cubic ZrO2 (Fm-3m) by hybrid DFT (HSE06) => theoretical energy gap 5.08 eV [expt.: band gap = 5.8 eV (cubic fluorite, indirect)]
HfSnSi2O8 (I-4m2, tetragonal), -2.4% biaxial strain in the (001) plane by DFT (r2SCAN) => theoretical energy gap 3.54 eV